Computed values

With PBEsol + non-self-consistent spin-orbit coupling on rescaled r2SCAN geometries, we obtain for Ta in Im-3m a bulk density of states at the Fermi level of 1.30 states/(eV atom).